Calculated properties

Calculations on tantalum vanadium niobium nitride (TaVNb4N6) (P-62m, hexagonal) with SCAN (remark: doubtful: it includes the strain energy of another functional's geometry) yield an energy of mixing from TaNb2N3 and VNb2N3 in the P-62m structure of -1.823 meV/atom.